## B8 BeSe
DFT (r2SCAN) results
effective mass of holes in the a–b plane: 2.4 m₀
mh* (∥ c): 0.16 m₀

## AlCuMg3PdY3 (P-6)
DFT (r2SCAN) results
principal component of the electric field gradient at the palladium site: 10.5 ×10²¹ V/m²
ηQ(Pd): 0.00
modulus of the palladium nuclear quadrupole coupling e²Qq/h: 167 MHz
highest-frequency Pd NQR line: 50.1 MHz
principal component of the electric field gradient at the copper site: 1.53 ×10²¹ V/m²
ηQ(Cu): 0.00